Simulation summary

When the tetragonal InGaAs2 (100) [zincblende (110)]/monoclinic Ga4GeO8 (001) heterojunction is calculated with r2SCAN+rVV10 with HSE06 band edges, the valence band offset ΔE_v (positive if lower in the substrate) is 3.39 eV and the conduction band offset ΔE_c (positive if lower in the substrate) is -0.295 eV.
When the orthorhombic Ag2GeS3 (010)/hexagonal ZnO (0001)A heterojunction is calculated with r2SCAN+rVV10 with HSE06 band edges, the valence band offset ΔE_v (positive if lower in the substrate) is 1.37 eV and the conduction band offset ΔE_c (positive if lower in the substrate) is 0.466 eV.